We ran Boltzmann equation in PET-MAD, on a structure that the potential relaxed and DFT didn't on YScO2HF (R3m, No. 160) (temperature: 300) and found that its mean lattice thermal conductivity κL at 300 K (BTE, machine learning potential) is 4.19 W/(m·K), its largest eigenvalue of the κl tensor at 300 K (MLIP + BTE) is 5.04 W/(m·K), its lattice thermal conductivity along the least conductive direction at 300 K (BTE, machine-learned potential) is 3.76 W/(m·K), its lattice thermal conductivity anisotropy ratio κ_max/κ_min at 300 K (BTE, machine-learned potential) is 1.34, its isotropic average of κl at 300 K in the absence of isotopic disorder (MLFF-based Boltzmann transport calculation) is 4.20 W/(m·K) and its average phonon broadening relative to mode frequency at 300 K from the BTE with a machine-learning force field is 5.79 %.
We ran Boltzmann equation in PET-OMat, on a structure that the potential relaxed and DFT didn't on nickel aluminate (Imma, No. 74) (temperature: 300) and found that its mean lattice thermal conductivity κL at 300 K (BTE, machine learning potential) is 32.41 W/(m·K), its largest eigenvalue of the κl tensor at 300 K (MLIP + BTE) is 32.97 W/(m·K), its lattice thermal conductivity along the least conductive direction at 300 K (BTE, machine-learned potential) is 31.66 W/(m·K), its lattice thermal conductivity anisotropy ratio κ_max/κ_min at 300 K (BTE, machine-learned potential) is 1.04, its isotropic average of κl at 300 K in the absence of isotopic disorder (MLFF-based Boltzmann transport calculation) is 33.19 W/(m·K) and its average phonon broadening relative to mode frequency at 300 K from the BTE with a machine-learning force field is 0.72 %.
When HgInAlSiAs4 (I-4, No. 82) (temperature: 300, grain: 50) is calculated with Boltzmann equation in PET-MAD, on a structure that the potential relaxed and DFT didn't, the mean lattice thermal conductivity κL at 300 K (BTE, machine learning potential) is 5.84 W/(m·K), the largest eigenvalue of the κl tensor at 300 K (MLIP + BTE) is 6.01 W/(m·K), the lattice thermal conductivity along the least conductive direction at 300 K (BTE, machine-learned potential) is 5.49 W/(m·K), the lattice thermal conductivity anisotropy ratio κ_max/κ_min at 300 K (BTE, machine-learned potential) is 1.09, the isotropic average of κl at 300 K in the absence of isotopic disorder (MLFF-based Boltzmann transport calculation) is 5.86 W/(m·K) and the average phonon broadening relative to mode frequency at 300 K from the BTE with a machine-learning force field is 1.05 %.
When Ag2Sn2Ge3P6 (I-42m, No. 121) (temperature: 300) is calculated with Boltzmann equation in PET-MAD, on a structure that the potential relaxed and DFT didn't, the mean lattice thermal conductivity κL at 300 K (BTE, machine learning potential) is 0.82 W/(m·K), the largest eigenvalue of the κl tensor at 300 K (MLIP + BTE) is 0.84 W/(m·K), the lattice thermal conductivity along the least conductive direction at 300 K (BTE, machine-learned potential) is 0.76 W/(m·K), the lattice thermal conductivity anisotropy ratio κ_max/κ_min at 300 K (BTE, machine-learned potential) is 1.10, the isotropic average of κl at 300 K in the absence of isotopic disorder (MLFF-based Boltzmann transport calculation) is 0.82 W/(m·K) and the average phonon broadening relative to mode frequency at 300 K from the BTE with a machine-learning force field is 2.30 %.